Computed values

We ran HISS on an Ge atom on the Ga site of a Ga dangling bond backed by three N, near the interface of SiO2 on the polar faces of Al0.25Ga0.75N (within Al0.25Ga0.75N at 0.5 Å from interface 1, formed by SiO2 and the metal-polar (0001) surface of Al0.25Ga0.75N) (remark: one site in one model; the defect moves or rebonds away from this site; includes a wider rearrangement of the stack; the same calculation in HSE06 missed its lab check) and found that its energy of the +2/+1 transition level relative to the valence-band edge of Al0.25Ga0.75N is 2.33 eV.
We ran TASK on a vacancy on the Ga site near the interface of Si3N4 on both polar surfaces of Al0.25Ga0.75N (IF 1, metal-face (0001) Al0.25Ga0.75N against Si3N4, depth 5.8 Å in Al0.25Ga0.75N, NN: 4 N) (remark: one site in one model; a metastable level in HSE06; the defect moves or rebonds away from this site; the same calculation in HSE06 missed its lab check) and found that its energy of the +3/+2 transition level relative to the valence-band edge of Al0.25Ga0.75N is 0.54 eV and its energy of the +2/+1 transition level relative to the valence-band edge of Al0.25Ga0.75N is 0.54 eV.